Computed values

Formula & Space group & System & Functional & Remark & Result \\
\hline
InGaZnO4 & P2/m & Hf on In's site next to a vacancy of O, with its cations ordered, on the In site with 6 O neighbours at a mean 2.19 Å and the O site with 1 Ga + 3 In neighbours at a mean 2.15 Å, net spin 0 μB at charge +3 and 1 μB at charge +2 & HISS & one charge is never the lowest (negative U); the pair isn't bound at some charges; this method missed its lab check & (+3/+2) charge transition level above the VBM 3.44 eV; (+3/+2) charge transition level below the CBM 0.60 eV \\
orthorhombic hafnium oxide HfO2 & Pca21, orthorhombic & vacancy on the Hf sublattice, charge -3, spin 1/2, about C1 symmetry, nucleus: Hf with 7 O at 2.02 to 2.24 Å, 2.11 Å from the atom with the most spin & PBEsol on HSE06 geometries & this charge is never the stable one; the electron may be partly the host's own & integrated spin magnetization in the atom's Voronoi volume -0.009 electrons \\
amorphous SiO2 with 4.1 OH per nm² & - & band of the bend of OH bonded to Si (mixed with the Si-O stretch of OH bonded to Si; the 3rd highest in wavenumber of 3 such; 2 modes per cell) at the reacting site before the step O-H* + SiH3(NiPr2) → O-SiH3* + HNiPr2, 1.5 nm² cell & rev-vdW-DF2 & such values missed their lab check in r2SCAN+rVV10; one small patch, and a learned potential made the glass; less sure, as it couples to atoms that were held & harmonic freq. (intensity-weighted avg.) 847 cm^-1 \\
Si(100)-(2×1), with one Br on each dimer atom & - & etch step Br2(g) → Br (near the surface, with no covalent bond to it) + Br (on its neighbour Si), with none of the surface's bonds parted, where Br isn't free, but shares its unpaired electron with Br, 2.9 Å away (the first reaction of Br2 near the Si-Si back bond of (*Si)2(*SiBr)SiBr), 1.18 nm² cell & HSE06-D3(BJ)//r²SCAN+rVV10 with a ωB97M-V cluster correction & not checked against measurements & adsorption energy of the reactant in the initial state, negative when bound -0.26 eV \\
NH3* + F* → NH2* + HF* over Mo(110) at an F precoverage of 10.7 per nm² & - & 1.12 nm² of surface per periodic cell & RPBE//rev-vdW-DF2 & an adsorbed state may be short-lived; the layer has a lower arrangement that the search missed; the layer rearranges into a higher form than its reference, and a lower one may exist & reverse activation barrier from the separately adsorbed products 0.42 eV \\
NH2NH adsorbed on Ru(10-11) & - & - & rev-vdW-DF2 & this method missed its lab check & E_form using NH3 gas and H2 gas as references -0.15 eV \\